Computed values

KAuS3 (C2/c) was studied in HSE06 hybrid DFT, where its theoretical least direct gap equals 2.88 eV, its theoretical band gap with spin-orbit coupling equals 2.70 eV and its theoretical least direct gap with spin-orbit coupling equals 2.84 eV.